Q: What does PBEsol give for an Al substitutional on Si (Al_{Si}) in Ru2YSi2 (space group #139) (1 of 10 replaced)?
A: The D(E) averaged from about 0.4 eV below to about 0.4 eV above EF is 0.536 states/eV per atom.

Task: estimate the HSEsol result for the neutral S vacancy (V_{S}) (next to 3 Al and 1 Cu) in Al5CuS8 (space group #216) (28-atom host supercell).
Answer: calculated largest energy gap near the Fermi level 1.412 eV and calculated occupied-unoccupied gap 1.412 eV

Task: estimate the r²SCAN result for ordered Sn0.25Ge0.25Si0.5O2 (space group #1).
Answer: average distance from Sn to its 4 nearest neighbors 1.944 angstrom

Task: estimate the MACE-MPA-0 (machine-learned potential) result for a sheet of MoSTe.
Answer: formation energy from the elements -0.5 eV/atom

Q: What does optB88-vdW give for the (001) surface of W2MoSi6 (space group C222) (6.6 Å film) (remark: doubtful: it includes the strain energy of another functional's geometry)?
A: The surface formation energy is 2.1 J/m².

Task: estimate the PBE0@PBE result for a sheet of InTe (space group R3m) (2 layers).
Answer: ionization energy 5.6 eV

Task: estimate the HSE06@PBE result for a two-dimensional (2D) nanosheet of Bi2Te2Se (space group #166) (number of layers: 2).
Answer: ionization energy 5.2 eV

Q: What does LAK give for a two-dimensional (2D) nanosheet of rhombohedral chromic chloride (number of layers: 2)?
A: The max. atomic spin moment ms is 2.946 μB.

Q: What does MACE-MPA-0 (machine-learned potential) give for CoAgCu (space group I4mm)?
A: The compression modulus is 120 GPa.

Task: estimate the PBE result for the (100) Al2InP2As surface (space group #44) (6.0-Å-thick slab).
Answer: calculated Eg^dir 0.751 eV

Q: What does PBEsol give for an Al substitutional on Pb (Al_{Pb}) in A15 PbNb3 (space group #223) (1 of 8 replaced)?
A: The D(E) averaged from about 0.4 eV below to about 0.4 eV above EF is 1.148 states/eV per atom.

Task: estimate the PBE result for a (100)-oriented slab of Ta6C5Si (film thickness ~10 Å, {110}-oriented with respect to the parent cubic axes, Mo in place of the outermost Ta).
Answer: electron work function 4.3 eV

Q: What does PBE+D3(BJ) give for InGaSSe (space group Cm)?
A: The calculated Eg^dir is 0.727 eV.

Q: What does PBEsol give for Co2Pd (space group Immm)?
A: The D(E) averaged from about 0.2 eV below to about 0.2 eV above EF is 1.113 states/eV per atom, the average electron speed at the Fermi level is 2.906 10⁵ m/s, the degree of spin polarisation around EF is -75.13 % and the max. atomic spin moment ms is 1.744 μB.

Q: What does HSE06@PBE give for MgS (space group P42/mnm)?
A: The calculated energy gap is 4.6 eV.

Q: What does PBE give for a two-dimensional (2D) nanosheet of ordered NbWS2Te1.5Se0.5 (remark: doubtful: it includes the strain energy of another functional's geometry)?
A: The enthalpy of mixing from the two-dimensional end members NbWS2Se2 and NbWS2Te2 of the same structure type is 0.027 meV atom⁻¹.

Task: estimate the r²SCAN result for a sheet of SnO (remark: doubtful: it relaxed to a cell whose proportions differ from the given one's by over 8%).
Answer: average electron effective mass 0.50 m_0

Q: What does r²SCAN give for the (11-20) NbZrN2 surface (space group #187) (7.7-Å-thick slab)?
A: The D(E) averaged from about 0.2 eV below to about 0.2 eV above EF is 0.545 states/eV per atom.

Q: What does HSE06@PBE give for zinc blende Si0.5Ge0.5?
A: The calculated energy gap is 1.1 eV.
Measurements on Si0.5Ge0.5 (alloy, amorphous) find an optical gap of 1.45 eV (film, hydrogenated a-Si,Ge:H, about 50 at.% Ge, glow discharge, Tauc plot).

Q: What does r²SCAN give for the (101) CuAl2-type iron distannide surface (4.1-Å-thick slab) (remark: not the ground state; doubtful: it includes the strain energy of another functional's geometry)?
A: The surface formation energy is 0.7 J/m².

Task: estimate the MS2 result for a sheet of MoSeTe (space group P63mc) (3 layers) (remark: doubtful).
Answer: ionization energy 5.7 eV

Q: What does PBEsol give for cubic SrSnO3 (space group Pm-3m)?
A: The lattice parameter a is 4.064 angstrom, the crystal density is 6.291 g/cm^3, the nearest-neighbor distance averaged over all atoms is 2.200 angstrom and the average distance from Sr to its 12 nearest neighbors is 2.874 angstrom.
As measured, SrSnO3 (perovskite, Pnma) has a density of 6.434 g/cm³ (from unit-cell volume).

Task: estimate the PBE result for the (010) wurtzite-derived magnesium germanium nitride surface (6.6-Å-thick slab).
Answer: CBM depth below vacuum 3.4 eV

Q: What does PBEsol give for the (100) CuPbSrO3 surface (space group #44) (5.3-Å-thick slab)?
A: The nearest-neighbor distance averaged over all atoms is 2.071 angstrom, the slab thickness between the outermost nuclei is 3.486 angstrom and the shortest interatomic distance d_min is 1.941 angstrom.

Q: What does LDA give for the (10-10) ordered Mg0.5Zn0.5Se surface (space group #186) (7.2-Å-thick slab)?
A: The ionization energy is 6.1 eV.

Q: What does PET-MAD-S 1.6 (machine-learned potential) give for the (110) Hf6C5 surface (space group #12) (14.1-Å-thick slab)?
A: The surface formation energy is 2.8 J/m².

Task: estimate the SCAN result for the (110) niobium(IV) carbide surface (space group #216) (10.2-Å-thick slab).
Answer: electron work function 3.9 eV
As measured, NbC (Fm-3m) has a work function of 3.8 eV.

Q: What does PBE give for C substituting for N (site 4 of 8) in Ge3Si3N8 (space group Cc) (1 in 16)?
A: The ΔE_sub is 2.5 eV.

Q: What does LDA give for a neutral Si-on-Ge antisite (Si_{Ge}) in ordered Zr0.5Ti0.5Si0.75Ge0.25 (space group #1) (32-site supercell, all Δμ = 0 relative to the elemental phases) (remark: doubtful: it includes the strain energy of another functional's geometry)?
A: The E_f is -0.2 eV.

Task: estimate the PBE result for the neutral N vacancy (V_{N}) in Ti2CN (space group #123) (32-site supercell, all Δμ = 0 relative to the elemental phases).
Answer: E_f 2.6 eV

Q: What does r²SCAN give for a Cu substitutional on Zn (Cu_{Zn}) (site 2 of 2) in ordered Mg0.2Zn0.8O (space group #139) (1 of 20 replaced)?
A: The total spin moment per cell is 1 μB and the max. atomic spin moment ms is 0.661 μB.

Q: What does HSE06@PBE give for a two-dimensional (2D) nanosheet of tungsten(IV) sulfide?
A: The calculated largest energy gap near the Fermi level is 2.436 eV and the calculated occupied-unoccupied gap is 2.436 eV.